Calculated properties

Formula, Symmetry, Functional, Computed band gap with spin-orbit coupling [eV], measured
rhombohedral BaHf₄Te₈ (barium hafnium telluride), R3̄m, r²SCAN+rVV10, 0.00, -
SrAg2Sn2, I4/mmm, r2SCAN, 0.00, -
MgRhSn2, Cmcm, r2SCAN, 0.00, -
LaPtAl, Pbcm, r2SCAN, 0.00, -
Ag2CdPuO6, R-3, r2SCAN, 0.00, -
Ba3CaAu, Pm-3m, r2SCAN, 0.00, -
cubic La₂Bi₂O₇ (lanthanum bismuth oxide), Fd3̄m, HSE06, 0.00, -
orthorhombic LiYbSb (lithium ytterbium antimonide), Pnma, r2SCAN, 0.00, -
LaYPt, P4/nmm, r2SCAN, 0.00, -
VFePt2, P4/mmm, r2SCAN, 0.00, -
tetragonal Y₂RhAuC (yttrium rhodium gold carbide), P4/mmm, r2SCAN, 0.00, -
La5PTe5, C2/m, r²SCAN+rVV10, 0.00, -
ZnInSn, P-1, r2SCAN, 0.00, -
rhombohedral Pd₁₂Cu₆Bi intermetallic, R3̄, r2SCAN, 0.00, -
tetragonal HfZr₂Ag intermetallic, P4/mmm, r2SCAN, 0.00, -
monoclinic CuAu₂Zn₈ intermetallic, C2/m, r2SCAN, 0.00, -
tetragonal Mg₂Pt₉Bi intermetallic, P4/mmm, r2SCAN, 0.00, -
SrZnSn, P63/mmc, HSE06, 0.00, -
triclinic CrPd₄Au₂ intermetallic, P1, r2SCAN, 0.00, -
rhombohedral K₄La₃BiS₈ (potassium lanthanum bismuth sulfide), R3̄m, HSE06, 2.94, -
tetragonal YIrPO, P4/nmm, r2SCAN, 0.00, -
CoIrTe6, R-3, HSE06, 0.00, -
rhombohedral IrPdBi₆ intermetallic, R3̄, r²SCAN+rVV10, 0.00, -
tetragonal CaLaAu₄ intermetallic, I4̄m2, r2SCAN, 0.00, -
Ti3Ni2Pd2Sb4, Pm, r2SCAN, 0.00, -
orthorhombic BaMg₅Au₂ intermetallic, Immm, r2SCAN, 0.00, -
tetragonal La₅Ag₂Sb (lanthanum silver antimonide), I4/mcm, r2SCAN, 0.00, -
Cs4PbU3S12, Im-3m, HSE06, 0.82, -
tetragonal SrAu₄Cd₂ intermetallic, I4/mmm, r2SCAN, 0.00, -
monoclinic BaIrAuBi₂ intermetallic, P2₁/m, HSE06, 0.00, -
tetragonal SrNiIrSi₂ (strontium nickel iridium silicide), I4̄m2, r2SCAN, 0.00, -
Th2Ag, I4/mcm, r2SCAN, 0.00, "band gap = 0 eV (a metal, no gap)"